Calculated properties

Compound & Symmetry & Method & Remark & Highest optical phonon frequency at Γ [cm-1] \\
\hline
Ca2Mg3Ag & P6_3/mmc & PET-OMat-S (machine-learned potential) & without LO-TO splitting & 289 \\
SrCu3 & P6_3/mmc & PET-MAD-S 1.6 (machine-learned potential) & without LO-TO splitting & 227 \\
Nb3Mo2Ru & Cmmm & PBEsol & without LO-TO splitting & 269 \\
MnNi3Zn2 & P-3m1 & MACE-MPA-0 (machine-learned potential) & without LO-TO splitting & 233 \\
Na2SrCoO4 & I-4 & PBEsol & without LO-TO splitting & 696 \\
In2S2Se & C2/c & PET-OMAD-S (machine-learned potential) & without LO-TO splitting & 319 \\
RhNi4 & I4/m & PET-OMat-S (machine-learned potential) & without LO-TO splitting & 250 \\
TaW3Mo4 & Immm & PET-MAD-S 1.6 (machine-learned potential) & without LO-TO splitting & 217 \\